DFT results

compound & system & theory & remark & shortest adsorbate–surface Cl–Ir distance [Å] & largest adsorption-induced change in Si-Cl bond length [Å] \\
\hline
SiCl₄/(2×2)-O/Ir(111) with a quarter monolayer of fcc-site O & coverage 0.98 × 10¹⁴ cm⁻², molecular state & r2SCAN+rVV10 & at best metastable, as a reacted form is lower in r2SCAN+rVV10 & 2.70 & 0.045 \\